With DFT (r2SCAN), we obtain for Rb2CuFe(CN)6 [#139] a density of 2.71 g/cm³, an energy above competing phases of 139 meV/atom and a cohesive energy of 5.34 eV/atom.
In experiments on MoO2Cl2 (phase not stated), the density is 3.31 g/cm³ (290 K). With DFT (PBE), we obtain for MoO2Cl2 [Pnma] a density of 2.70 g/cm³, an energy above competing phases of -43 meV/atom and a cohesive energy of 4.59 eV/atom.
Calculations on Ti2ReRu3Ge2 [#224] with DFT (r2SCAN) yield a density of 10.85 g/cm³, an energy above competing phases of 85 meV/atom, a cohesive energy of 6.03 eV/atom and a states at Fermi level of 0.51 per eV per atom.
With DFT (r2SCAN), we obtain for LiTi2V2O6 [#148] a density of 4.65 g/cm³, an energy above competing phases of 53 meV/atom and a cohesive energy of 6.17 eV/atom.
Calculations on Zr3MnN [#221] with DFT (r2SCAN) yield a density of 6.37 g/cm³, an energy above competing phases of 72 meV/atom, a cohesive energy of 5.83 eV/atom and a states at Fermi level of 0.73 per eV per atom.
As measured, KCrO3F (tetragonal, I41/a) has a density of 2.66 g/cm³ (single crystal). Calculations on KCrO3F (potassium fluorotrioxochromate(VI)) [#9] with r2SCAN+rVV10 yield a density of 2.82 g/cm³, an energy above competing phases of 3 meV/atom and a cohesive energy of 4.57 eV/atom.
Calculations on Sr2C3ON4(CO3) [#1] with r2SCAN+rVV10 yield a density of 3.39 g/cm³ and a cohesive energy of 6.01 eV/atom.
With DFT (r2SCAN), we obtain for La(CN2)Cl [#11] a density of 4.43 g/cm³, an energy above competing phases of -48 meV/atom and a cohesive energy of 5.95 eV/atom.